Calculated properties

Formula  Space group  Case  Functional  Remark  Result
molybdenite (MoS2)  #194  titanium atom occupying a molybdenum lattice site (Ti_Mo), 2H polytype, at the measured lattice, charge -2, atom: S with 1 Ti at 2.40 Å and 2 Mo at 2.41 Å, 2.4 Å from the defect  r2SCAN ΔSCF  such values missed their lab check, which had only other elements  E_B(S 2p) − E_B(S 2p, perfect crystal) -1.32 eV; initial-state contribution to the S 2p core-level shift relative to the perfect crystal -1.35 eV; screening contribution to the S 2p binding-energy shift with respect to the pristine crystal 0.03 eV
diamond cubic Si  -  substitutional sulfur neighboring an interstitial hydrogen atom (S_Si–H_i), charge +1, atom: S with 3 Si at 2.33 Å, part of the defect  r2SCAN ΔSCF  such values missed their lab check, which had only other elements; one k-point can split like atoms by about 0.3 eV; less sure, as charge may have moved towards the hole  S 2p BE shift referenced to the sulfur-on-silicon defect with charge 0 0.59 eV; final-state contribution to the S 2p core-level shift relative to S on the Si site in charge state 0 0.35 eV
2H-WS2  #194  carbon atom occupying a sulfur lattice site neighboring a carbon atom occupying a sulfur lattice site (C_S–C_S), 2H polytype, at the measured lattice, charge 0, atom: S with 3 W at 2.40 Å, 3.2 Å from the defect  r2SCAN ΔSCF  such values missed their lab check, which had only other elements  E_B(S 2p) − E_B(S 2p, perfect crystal) -0.22 eV; initial-state contribution to the S 2p core-level shift relative to the perfect crystal -0.17 eV; screening contribution to the S 2p binding-energy shift with respect to the pristine crystal -0.05 eV